Computed values

* NaGeB3 (space group Amm2, orthorhombic), H in an interstitial position (H_{i}): the study of a defect (r²SCAN+rVV10, against HSE06's band edges) defect formation energy E_f (EF at midgap, most favorable chemical potentials) 1.95 eV
* CdZnS2 (space group Pna21), Li on Zn's site: the study of a defect (r²SCAN, against HSE06's band edges, with one trapped carrier's self-interaction removed) defect formation energy E_f (EF at midgap, most favorable chemical potentials) 0.18 eV
* YBiO4 (space group P2/c, monoclinic), Y-site Cr (Cr_{Y}): the study of a defect (r²SCAN, against HSE06's band edges) defect formation energy E_f (EF at midgap, most favorable chemical potentials) 2.43 eV
* AgAlSi2As4 (space group I-4, tetragonal), H in an interstitial position (H_{i}): the study of a defect (r²SCAN, against HSE06's band edges) defect formation energy E_f (EF at midgap, most favorable chemical potentials) 1.67 eV
* ordered AgIn0.5Al0.5O2 (space group P-3m1, trigonal), In-site Cd (Cd_{In}): the study of a defect (r²SCAN, against HSE06's band edges) defect formation energy E_f (EF at midgap, most favorable chemical potentials) 0.93 eV
* Zn2AlSbTe2 (space group Cc, monoclinic), Al-site Mg (Mg_{Al}): the study of a defect (r²SCAN+rVV10, against HSE06's band edges) defect formation energy E_f (EF at midgap, most favorable chemical potentials) 0.28 eV
* Sc2TeI4 (space group C2/m, monoclinic), H in an interstitial position (H_{i}): the study of a defect (r²SCAN+rVV10, against HSE06's band edges) defect formation energy E_f (EF at midgap, most favorable chemical potentials) 1.32 eV
* Mg2TlSn2As5 (space group C2, monoclinic), Tl-site Ge (Ge_{Tl}): the study of a defect (r²SCAN, against HSE06's band edges) defect formation energy E_f (EF at midgap, most favorable chemical potentials) -0.64 eV
* Sn4Se3S (space group Pm), interstitial H: the study of a defect (r²SCAN+rVV10, against HSE06's band edges) defect formation energy E_f (EF at midgap, most favorable chemical potentials) 1.41 eV
* ordered Mg0.5Hg0.5Te (space group I-42d, tetragonal), H in an interstitial position (H_{i}): the study of a defect (r²SCAN+rVV10, against HSE06's band edges) defect formation energy E_f (EF at midgap, most favorable chemical potentials) 1.64 eV
* Ag2MgSnO4 (space group C2/c, monoclinic), Ag-site Pd (Pd_{Ag}): the study of a defect (r²SCAN+rVV10, against HSE06's band edges) defect formation energy E_f (EF at midgap, most favorable chemical potentials) 1.06 eV
* CuZn10Ga3Al4TaV5N24 (space group P1, triclinic), Zn-site Li (Li_{Zn}): the study of a defect (r²SCAN, against HSE06's band edges, with one trapped carrier's self-interaction removed) defect formation energy E_f (EF at midgap, most favorable chemical potentials) 0.55 eV